Simulation summary

We ran DFT (r2SCAN) on Al3Ga5As8 (space group #8) (at 2 gigapascals) and found that its maximum first-shell As–neighbour separation r_max is 2.447 Å and its volume change is -2.522 %. We ran DFT (r2SCAN) on In3B2As5 (space group Imm2) (+1.5% biaxial strain in the (100) plane) and found that its maximum first-shell As–neighbour separation r_max is 2.247 Å and its lattice strain Δd/d0 of the (100) planes is -0.843 %. When Mn3AsCl2Br (space group #6) (under biaxial strain of -1% in the (010) plane) is calculated with DFT (PBEsol), the maximum first-shell As–neighbour separation r_max is 2.463 Å. When AlGa4As2Sb3 (space group #44) (under biaxial strain of +2% in the (100) plane) is calculated with hybrid DFT (HSE06), the maximum first-shell As–neighbour separation r_max is 2.526 Å and the lattice strain Δd/d0 of the (100) planes is -0.940 %. When B6As5Sb (space group Cm) (+2% biaxial strain in the (001) plane) is calculated with hybrid DFT (HSE06), the maximum first-shell As–neighbour separation r_max is 2.152 Å and the lattice strain Δd/d0 of the (001) planes is -0.899 %. When AsF4 (space group P1) is calculated with r²SCAN+D3(BJ), the maximum first-shell As–neighbour separation r_max is 1.955 Å. When GaAl4As4Sb (space group Imm2) (-1.5% biaxial strain in the (001) plane) is calculated with hybrid DFT (HSE06), the maximum first-shell As–neighbour separation r_max is 2.463 Å and the lattice strain Δd/d0 of the (001) planes is 1.434 %. We ran DFT (r2SCAN) on Y5LaAs6 (space group #12) (under biaxial strain of -1% in the (010) plane) and found that its maximum first-shell As–neighbour separation r_max is 3.001 Å and its lattice strain Δd/d0 of the (010) planes is 0.613 %. When Mo2W2P5As3 (space group #8) (at 1.5 gigapascals) is calculated with DFT (r2SCAN), the maximum first-shell As–neighbour separation r_max is 2.604 Å and the volume change is -0.841 %. We ran DFT (PBEsol) on Sn2MgAs2 (space group #36) and found that its maximum first-shell As–neighbour separation r_max is 3.089 Å. When tungsten diarsenide (WAs2) (space group #36) (uniaxial strain ∥ [001]: -0.5%) is calculated with DFT (r2SCAN), the maximum first-shell As–neighbour separation r_max is 2.614 Å and the avg. transverse strain εT is 0.126 %. When Al4PAsSb2 (space group Cm) (+1.5% uniaxial strain along [001]) is calculated with hybrid DFT (HSE06), the maximum first-shell As–neighbour separation r_max is 2.492 Å and the avg. transverse strain εT is -0.364 %. When Sc6As4TeS (space group #12) (uniaxial strain ∥ [001]: +2%) is calculated with DFT (r2SCAN), the maximum first-shell As–neighbour separation r_max is 2.783 Å and the avg. transverse strain εT is -0.474 %. We ran DFT (r2SCAN) on Sc4AsSb2Bi (space group P2/m) (at 0.5 GPa) and found that its maximum first-shell As–neighbour separation r_max is 2.825 Å and its volume change is -0.693 %. When anorpiment (arsenic trisulfide) (space group #2) (at 1 gigapascals) is calculated with r²SCAN+D3(BJ), the maximum first-shell As–neighbour separation r_max is 2.278 Å and the volume change is -4.994 %. When Pd8Mg6SbAs (space group #10) (under biaxial strain of -0.5% in the (001) plane) is calculated with DFT (r2SCAN), the maximum first-shell As–neighbour separation r_max is 2.716 Å and the lattice strain Δd/d0 of the (001) planes is 0.375 %. We ran hybrid DFT (HSE06) on Ga2AlAs3 (space group Cmc21) (-1.5% uniaxial strain along [100]) and found that its maximum first-shell As–neighbour separation r_max is 2.465 Å and its avg. transverse strain εT is 0.348 %. When Ga3In2As5 (space group #44) (under biaxial strain of +3% in the (001) plane) is calculated with DFT (r2SCAN), the maximum first-shell As–neighbour separation r_max is 2.669 Å and the lattice strain Δd/d0 of the (001) planes is -2.961 %. We ran DFT (r2SCAN) on Ga2PAs (space group #8) (under biaxial strain of +1% in the (010) plane) and found that its maximum first-shell As–neighbour separation r_max is 2.471 Å and its lattice strain Δd/d0 of the (010) planes is -0.481 %. We ran DFT (PBEsol) on Al2BAs3 (space group Imm2) and found that its maximum first-shell As–neighbour separation r_max is 2.464 Å. When Ga2Al3BAs6 (space group Cm) (+2.4% biaxial strain in the (010) plane) is calculated with DFT (r2SCAN), the maximum first-shell As–neighbour separation r_max is 2.603 Å and the lattice strain Δd/d0 of the (010) planes is -1.145 %. When As4Te5 (space group P21/m) (at 0.5 GPa) is calculated with HSE06+D3, the maximum first-shell As–neighbour separation r_max is 2.633 Å and the volume change is -3.885 %. When CoSc2As (space group #38) (under biaxial strain of -2.4% in the (010) plane) is calculated with DFT (r2SCAN), the maximum first-shell As–neighbour separation r_max is 2.778 Å and the lattice strain Δd/d0 of the (010) planes is 2.714 %. When arsenic monosulfide (AsS) (space group #15) (at 3 gigapascals) is calculated with rev-vdW-DF2, the maximum first-shell As–neighbour separation r_max is 2.284 Å and the volume change is -12.87 %. We ran rVV10 on C8H4As2 (space group P21/c) (at 4.5 GPa) and found that its maximum first-shell As–neighbour separation r_max is 1.738 Å and its volume change is -21.70 %. We ran r²SCAN+D3(BJ) on AsSe (space group P21/c) (-2% uniaxial strain along [010]) and found that its maximum first-shell As–neighbour separation r_max is 2.584 Å. When AlIn3N3As (space group #6) (under biaxial strain of -1.2% in the (100) plane) is calculated with DFT (r2SCAN), the maximum first-shell As–neighbour separation r_max is 2.578 Å and the lattice strain Δd/d0 of the (100) planes is 0.757 %. We ran hybrid DFT (HSE06) on Ag5CuAs2S8 (space group #5) (at 2 gigapascals) and found that its maximum first-shell As–neighbour separation r_max is 2.201 Å and its volume change is -3.318 %. We ran DFT (PBEsol) on AlGaPAs (space group #25) (under biaxial strain of -3% in the (001) plane) and found that its maximum first-shell As–neighbour separation r_max is 2.417 Å and its lattice strain Δd/d0 of the (001) planes is 2.808 %. We ran DFT (r2SCAN) on Ga2In3As5 (space group #5) (under biaxial strain of -1.2% in the (100) plane) and found that its maximum first-shell As–neighbour separation r_max is 2.633 Å and its lattice strain Δd/d0 of the (100) planes is 1.065 %. We ran DFT (r2SCAN) on B5N3As2 (space group #8) (under biaxial strain of +1% in the (001) plane) and found that its maximum first-shell As–neighbour separation r_max is 2.058 Å and its lattice strain Δd/d0 of the (001) planes is -0.378 %. We ran DFT (r2SCAN) on Ga6As3P2Sb (space group #8) (uniaxial strain ∥ [001]: +1%) and found that its maximum first-shell As–neighbour separation r_max is 2.601 Å and its avg. transverse strain εT is -0.217 %.